Compound; Symmetry; System; Theory; Theoretical smallest direct gap [eV]
orthorhombic NaAuO2; Cmcm, orthorhombic; (100) facet, 3.6 Å thick film; HSE06; 3.968